Crystal	Symmetry	System	Functional	Remark	Result
antipolar Pbca phase of Hf0.5Zr0.5O2 with Y substituted on 6.25% of the cation sites and 1.56% of the O sites vacant for charge compensation	-	coherent with the (111) plane of the polar phase at -1% biaxial strain, in its own most stable orientation, one SQS supercell (Hf15Zr15Y2O63)	HSE06 on r²SCAN+rVV10 geometries	not checked against measurements	energy relative to the polar Pca21 film -7.0 meV per formula unit
dinickel silicide	Pnma, #62	diffusion of interstitial O, direction of minimum diffusion coefficient: [001]	PBEsol + harmonic transition-state theory on rescaled r²SCAN geometries and vibrations	not checked against measurements	log10 of the diffusivity in m²/s (100 °C) -23.7; log10 of the diffusivity in m²/s (400 °C) -16.2; log10 of the diffusivity in m²/s (800 °C) -12.7; activation energy of diffusion (Arrhenius slope at 400 °C) 1.26 eV; log10 of the diffusion prefactor D0 in m²/s (400 °C) -6.7
Si-O bond-breaking step in wet etching of SiO2 (modeled by the Si(OSiH3)(OH)2-OSiH3 cluster) by liquid water	-	pure water, 3 explicit water molecules added, via the associative pathway	DLPNO-CCSD(T)/CBS//B3LYP-D4 plus ωB97M-V/SMD solvation	this method missed its lab check; in ωB97M-V/SMD it lies below a neighboring minimum, so is no barrier from that side	Gibbs energy of the first transition state relative to the separated reactants (Si-O forms, 25 °C) 56.2 kJ/mol; Gibbs energy of the second transition state relative to the separated reactants (2 H transfers, 25 °C) 98.8 kJ/mol; Gibbs energy of the third transition state relative to the separated reactants (H transfer, 25 °C) 88.4 kJ/mol; Gibbs energy of the fourth transition state relative to the separated reactants (Si-O breaks, 25 °C) 83.4 kJ/mol
amorphous InGaZnO4	-	O atom (bonded to 1 In, 1 Ga and 2 Zn; 2.74 Å from the defect) at an O vacancy (charge +2; the missing O was bonded to 2 In and 2 Ga; nearest metals Ga at 2.2 Å, In at 2.3 Å, Ga at 2.3 Å, In at 2.7 Å and Zn at 3.0 Å)	LAK on r²SCAN geometries	such values missed their lab check; a learned potential made the glass; includes a lasting rearrangement of the glass	quadrupole coupling C_Q of ¹⁷O -2.91 MHz
CH3CHCH2 adsorbed on Rh(111)	-	-	detailed balance with unit sticking on r²SCAN+rVV10//rev-vdW-DF2	the same calculation in rev-vdW-DF2 missed its lab check on binding energies; the slab's lower magnetic state isn't used	log10 of the desorption rate constant in s⁻¹ (200 °C) 1.1; log10 of the desorption rate constant in s⁻¹ (300 °C) 3.8; log10 of the desorption rate constant in s⁻¹ (400 °C) 5.7
monoclinic (P21/c) ZrO2	-	clamped to the polar phase's (001) plane at +1% biaxial strain, in its own lowest orientation	r²SCAN+rVV10	-	effective coordination number of Zr 6.8; mean bond length of Zr 2.150 Å; effective coordination number of O 3.4; mean bond length of O 2.150 Å
gas-phase reaction Nb(N(CH3)2)5 → Nb(N(CH3)2)4 + N(CH3)2	-	-	r²SCAN+rVV10//PBE0-D3(BJ)	not checked against measurements	reaction enthalpy at 298 K 218.1 kJ/mol
an adlayer of atomic Co on Al/Co-terminated CoAl(110)	-	0.91 nm² cell	optB88-vdW//rev-vdW-DF2	not checked against measurements; at best metastable in rev-vdW-DF2	mean formation energy per adsorbate (19.7 per nm², against Co(s)) 0.39 eV
amorphous In-Zn-O with In:Zn = 1:2	-	O atom (bonded to 2 In and 1 Zn; 2.95 Å from the defect) at an O vacancy holding one H (charge +1; as H on metal; the missing O was bonded to 3 In and 1 Zn; nearest metals Zn at 2.1 Å, In at 2.1 Å, In at 2.6 Å, In at 3.1 Å and In at 3.2 Å)	DFT-r2SCAN	not checked against measurements; a learned potential made the glass; without the cell's charged background, about 0.2 eV higher per unit of positive charge; with the core hole its sign may differ	initial-state O 1s binding-energy shift (relative to its element's mean in the defect-free film) -0.39 eV; initial-state O 1s binding-energy shift (relative to the same atom without the defect) 0.19 eV
Nb(110) with 4.9 Cl per nm² on its terrace	-	etch step *NbCl2 + *Cl → NbCl3(g) (the Nb is an adatom, and takes Cl from the terrace), 1.23 nm² cell	r²SCAN+rVV10	not checked against measurements; the open-shell product is less sure; the saddle may be that of another motion	overall barrier (largest rise from any state to a later one, desorption included) 5.29 eV
gas-phase reaction TaCl3(NH2)2 → TaCl2(NH2)2 + Cl	-	-	PBE0-D3(BJ)	-	Ta-Cl distance to the leaving ligand in the reactant 2.322 Å; total Wiberg-Mayer bond order to the leaving ligand 0.93; relaxed force constant of the bond that breaks 209 N/m; Bader charge on the leaving ligand in the reactant -0.59 e; electronic dissociation energy to unrelaxed fragments 493 kJ/mol
the gas-phase reaction [InCl2I]2 → 2 InCl2I	-	-	PBE0-D3(BJ)	-	dissociation enthalpy at 298 K 119.5 kJ/mol; reaction entropy at 298 K and 1 bar 183 J/(mol K)
dissociative electron attachment to gas-phase SiH2(py) yielding H⁻ and SiH(py)	-	py: pyridine	B2GP-PLYP-D3(BJ)//ωB97X-D3(BJ)	not checked against measurements	thermochemical threshold energy at 0 K 2.57 eV
wurtzite GaN	P63mc	P on N's site next to interstitial F, charge +1	DFT-r2SCAN	such values missed their lab check, which had only other elements	initial-state Ga 2p binding-energy shift from the perfect crystal (mean over 2 atoms 2.3 Å from the defect's centre) 0.63 eV; initial-state Ga 2p binding-energy shift from the perfect crystal (one atom 2.5 Å from the defect's centre) 0.95 eV; initial-state Ga 2p binding-energy shift from the perfect crystal (one atom 2.8 Å from the defect's centre) 0.77 eV; initial-state Ga 2p binding-energy shift from the perfect crystal (mean over 2 atoms 3.2 Å from the defect's centre) 0.34 eV; initial-state Ga 2p binding-energy shift from the perfect crystal (one atom 3.6 Å from the defect's centre) 0.54 eV
bare Mo(110)	-	reaction Zr(NMe2)4 → C8H23N4Zr* + H* (by C-H scission; Zr(NMe2)4 = tetrakis(dimethylamido)zirconium), 1.12 nm² cell, gas at 10 Pa	transition-state theory on r²SCAN+rVV10	this method missed its lab check on sticking probabilities; crowded by its periodic images; with estimated vibrations	log10 of the net rate per site in s⁻¹, ignoring competing reactions (150 °C) 4.2; log10 of the net rate per site in s⁻¹, ignoring competing reactions (250 °C) 4.1; log10 of the net rate per site in s⁻¹, ignoring competing reactions (350 °C) 4.1; log10 of the net rate per site in s⁻¹, ignoring competing reactions (450 °C) 4.1
gas-phase reaction VOCl3 + H2O → VOCl2(OH) + HCl	-	-	ωB97M(2)//PBE0-D3(BJ)	not checked against measurements	reaction enthalpy at 298 K 10.7 kJ/mol
RuSi	Pm-3m	free-standing 0.47 nm diameter [100] nanowire, 4 atoms per repeat, as Ru2Si2, 300 K, current along the wire	DFT-r2SCAN	not checked against measurements	ballistic conductance 2.37 G₀; ballistic conductance per cross-sectional area 1.08 ×10¹⁵ S/m²; ratio to the bulk's ballistic conductance per area 2.49; ratio to the bulk's conductivity (at the same constant relaxation time) 1.36
F on O's site in amorphous Ga-Zn oxide (Ga:Zn = 1:5)	-	at an O site originally bonded to Zn at 1.89 Å, Zn at 1.94 Å, Zn at 1.96 Å, Zn at 2.19 Å, Fermi level at the conduction band minimum, against ½F2 and ½O2	HSE06 (relaxed in HSE06)	a learned potential made the glass; not checked against measurements; one site in one model	formation energy (charge +1) -0.75 eV
aqueous oxidation of the Si-Si bond of SiF-Si at a corner of a ten-atom cage cut from silicon and capped with H, as on a (111) face (a cluster model of silicon) by peracetic acid	-	extra explicit H2O: 3, etchant: 1 mol/L, reaction type: multistep oxidation	ωB97M-V/C-PCM//B3LYP-D4	this method missed its lab check; in ωB97M-V/SMD it lies below a neighboring minimum, so is no barrier from that side	Gibbs energy of the first transition state relative to the separated reactants (Si-O forms and H transfer, 25 °C) 79.9 kJ/mol
Mo adatom on free-standing single-layer hexagonal BN with a four-atom vacancy (one N plus its three nearest neighbours) whose 6 rim atoms are singly H-terminated	-	relaxed adsorption geometry	r²SCAN+rVV10	-	Bader charge of Mo 0.09 e; Hirshfeld moment of Mo 5.62 μB; net spin moment 6 μB; shortest Mo-B distance 3.10 Å
gas-phase EI fragmentation ZrF4(C2H4) + e⁻ → [ZrF3(C2H4)]⁺ + F + 2e⁻	-	-	B2GP-PLYP-D3(BJ)//ωB97X-D3(BJ)	not checked against measurements	thermochemical threshold energy at 0 K 13.08 eV
reaction AlH(Me-amd)* → AlH* + Me-amd* on Al-terminated θ-CuAl2(001)	-	Me-amd: N,N'-dimethylacetamidinate	harmonic transition-state theory on RPBE//rev-vdW-DF2	-	log10 of the forward rate constant in s⁻¹ (200 °C) 11.4; log10 of the forward rate constant in s⁻¹ (300 °C) 12.0; log10 of the forward rate constant in s⁻¹ (400 °C) 12.3; log10 of the backward rate constant in s⁻¹ (300 °C, per site at unit coverages) 6.9
gas-phase dissociative electron attachment e⁻ + W(vinyl)Cl5 → WCl5 + C2H3⁻	-	-	ωB97M-V//ωB97X-D3(BJ)	not checked against measurements; far from the other functionals	thermochemical threshold energy at 0 K 0.53 eV
gas-phase dissociation SiMe2 → SiMe + CH3	-	-	PBE0-D3(BJ)//ωB97X-D3(BJ)	not checked against measurements	bond dissociation energy at 0 K 3.06 eV
hydrogenated amorphous silicon nitride (SiN:H) with 20% H (modelled as Si44N62H26)	-	reaction Si-H + CH3OH → Si-OCH3 + H2 of one molecule with one Si-H bond, at one 1.48 Å bond picked as typical, with the attacked Si bonded to 1 H and 3 N, and the leaving H to 1 Si	rev-vdW-DF2 on r²SCAN+rVV10 geometries	not checked against measurements; the glass is a bond-switching model	energy of the molecule beside the bond before it reacts (relative to the free gas and the empty glass) 0.21 eV
nitrogen-on-oxygen substitutional defect in amorphous indium-gallium-zinc oxide (In:Ga:Zn molar ratio of 2:1:1)	-	where the host O had one 1.87 Å bond to Ga and two bonds to In of 2.05 and 2.14 Å	DD-PBE0	a learned potential made the glass; not checked against measurements, and a related check on crystals missed; one site in one model	transition level below conduction band (+1/-1) 1.21 eV; transition level above valence band (+1/-1) 1.77 eV
indium phosphide	F-43m, #216	germanium on an indium site at an antiphase domain boundary lying on (110), with an in-plane translation away from the ideal structure, q = +1	DFT-r2SCAN	not checked against measurements; the reference site may not be converged	segregation energy (on the site nearest the fault plane, negative if bound) -0.432 eV
gas-phase reaction BBr3 + HF → BFBr2 + HBr	-	-	CCSD(T)//PBE0-D3(BJ)	not checked against measurements; the barrier from the reactants' complex may be much higher	activation enthalpy at 298 K (one step, from separated reactants) 63.2 kJ/mol
gaseous GeCl2(C2H4)⁻	-	doublet, anion of: dichloro(ethylene)germanium	ωB97X-D3(BJ)	-	Hirshfeld charge on the Ge atom 0.04 e; least positive Hirshfeld charge on one Cl atom -0.37 e; most positive Hirshfeld charge on one Cl atom -0.35 e; Hirshfeld charge on the ethylene ligand -0.32 e; Hirshfeld spin population on the Ge atom 0.14; Hirshfeld spin population on each Cl atom 0.01
monoclinic HfO2(001) on amorphous SiO2	-	O atom (bonded to 2 Hf at 1.89 to 2.03 Å with an angle of 113°; 4.5 Å from the defect's centre; 0.3 Å into the monoclinic HfO2 from the interface) at an O vacancy with added 2 H (charge 0; 0.3 Å into the amorphous SiO2 from the interface) in a stack	HSE06 ΔSCF	atoms' shifts narrowly missed their lab check; one small model of the interface; atoms move off their sites	core-level O 1s binding-energy shift (relative to the same atom without the defect) 0.10 eV
self-trapped-hole peroxide state (q = +2) in a-In-Ga-Zn-O with In:Ga:Zn = 2:3:1	-	on atoms within a few Å of an O site at the top of the valence band, originally bonded to Ga at 1.79 Å, In at 2.06 Å	HSE06 (relaxed in HSE06)	a learned potential made the glass; not checked against measurements, and a related check on crystals missed; one site in one model; includes a lasting rearrangement of the glass	effective correlation energy U -0.87 eV
a shorted capacitor of polar (Pca21) Hf0.5Zr0.5O2 (001) between Ti-ended TiN(111) electrodes	-	8 cation planes thick, ordered alloy, at +2% biaxial strain, rock-salt TiN strained to fit the film, abrupt single-domain model, polarization counted from cubic fluorite	PBEsol with a finer k-mesh on r²SCAN+rVV10 geometries	the same calculation in r2SCAN+rVV10 missed its lab check; a band edge is near the Fermi level in r2SCAN+rVV10, so carriers may spill into the film; includes any change in the interface's bonding	change in the electron barrier on polarization switching (pointing away from the electrode minus toward it) 0.35 eV